* Co2Se3 (cobalt selenide), film, in (0001) orientation,, about 10 Å thick, with Mn for the outermost Co: PBEsol (remark: doubtful: the cells may differ in a second way, such as a distortion that only some of them made, so their differences needn't come from the stated change) electron work function 5.1 eV
* TiS2I2, V substituting for Ti in a sheet, 1 in 8: HISS E_vac − E_CBM 4.5 eV
* monoclinic CaO2 (calcium oxide) (C2/c, #15), (010) surface, 3.5 Å film: WC E_vac − E_CBM 2.3 eV
* monoclinic Cu2ZnSnSeTe3 (Cm, #8), (010) surface, 12.7 Å film: LDA (remark: doubtful: it includes the strain energy of another functional's geometry) surface energy γ 0.6 J m⁻²
* tetragonal Sc-In-Al compound Sc5InAl2 (I4/mcm, #140), neutral missing scandium atom (VSc) (12-fold site), 32-atom cell, from the pure elements: HSE06 (remark: doubtful: it includes the strain energy of another functional's geometry) formation energy 2.3 eV
* 9R-BaRuO3 (R-3m, #166), zinc replacing ruthenium (ZnRu) (site 2 of 2), 1 in 6: r2SCAN substitution energy 0.0 eV
* η-Mn3N2 (I4/mmm), (101) surface, 10.9 Å film: PBEsol (remark: not the ground state; doubtful: the cells may be in different spin or electronic states, so their differences needn't come from the stated change) net spin moment 0.7 μ_B/atom
* stannite Cu2ZnSiTe4, molybdenum replacing silicon (MoSi), 1 in 5: LDA (remark: doubtful: it includes the strain energy of another functional's geometry) substitution energy 1.8 eV
* Cs2CdS2 (Ibam), Cu substituting for Cd, 1 in 6: PBEsol net spin magnetization integrated over the cell 1 μ_B, max. atomic spin moment ms 0.341 μ_B
* cubic Sc2CrH6 (scandium chromium hydride) (Fm-3m, #225), (111) surface, 7.5 Å film: r2SCAN+rVV10 calculated smallest valence-to-conduction band gap at the same k-point 1.049 eV
* tetragonal Y-Sc-Pd compound YSc4Pd5 (P4/mmm, #123), platinum replacing palladium (PtPd) (site 2 of 3), 1 in 20: r2SCAN DOS within ~0.4 eV of EF 0.612 states/eV per atom
* Cd2HgTe3, (010) film, about 14 Å thick ({110} on the underlying cubic axes): PBEsol E_vac − E_VBM 5.0 eV
* tetragonal VW2GeSi5 (I4mm, #107), (110) surface, 4.5 Å film: HSE06 electron work function 4.5 eV
* trigonal TiPt3Si6 (titanium platinum silicide) (P3m1, #156): PBEsol E_form -0.5 eV/atom
* trigonal Si4GeSn3 (P3m1, #156), indium replacing tin (InSn) (site 1 of 3), 16.7% In: LDA DOS within ~0.4 eV of EF 0.155 states/eV per atom
* monoclinic Sn3Si3N8 (C2, #5), gallium replacing silicon (GaSi) (site 2 of 2), 1 in 6: BEEF-vdW (remark: doubtful: it includes the strain energy of another functional's geometry) substitution energy 2.0 eV